Computed values

DFT-r2SCAN predicts that the Fe-Co compound Fe3Co (space group Cmcm) has a bulk modulus B of 200 GPa.
DFT-r2SCAN predicts that La2Rh2In3 (space group C2/m) has a bulk modulus B of 82 GPa.
r2SCAN+U predicts that Ca2YWO6 (calcium yttrium tungsten oxide) (space group P21/c) has a bulk modulus B of 150 GPa.
DFT-r2SCAN predicts that the La-Mn-Al compound LaMnAl11 (space group C2/m) has a bulk modulus B of 83 GPa.
DFT-r2SCAN gives the V-Cr-Rh compound VCrRh6 (space group P-6m2) a bulk modulus B of 257 GPa.
DFT-r2SCAN predicts that TiNbCuAu (space group P4mm) has a bulk modulus B of 172 GPa.
DFT-r2SCAN gives LaAuGe (lanthanum gold germanide) (space group P63mc) a bulk modulus B of 86 GPa.
DFT-r2SCAN gives Ti8C3N2 (space group C2/m) a bulk modulus B of 181 GPa.